Ga1 In1 O4 Zn1 [P2/m], defect pair of an O-site vacancy and a Zn-on-Ga antisite defect, Ga and Zn ordered in rows, charge +1, on the O site with 2 Ga at 1.88 to 2.15 Å and 2 Zn at 1.97 Å, atom: Zn with 4 O at 1.92 to 2.13 Å, 2.2 Å from the defect
functional: PBEsol ΔSCF on r2SCAN geometries
remark: such values missed their lab check, which had only other elements
core-level Zn 2p binding-energy shift (relative to the perfect crystal): 1.08 eV

quartz (SiO2) [P3221], defect pair of C on the O site and C on the O site, charge -1, spin 1/2, about C1 symmetry, nucleus: O with 2 Si at 1.60 to 1.65 Å, 2.86 Å from the atom with the most spin
functional: HSE06
principal ¹⁷O hyperfine value (smallest in size): -7.46 MHz
principal ¹⁷O hyperfine value (middle in size): -7.64 MHz
principal ¹⁷O hyperfine value (largest in size): -18.6 MHz
core-polarization part of the isotropic ¹⁷O hyperfine coupling: 2.69 MHz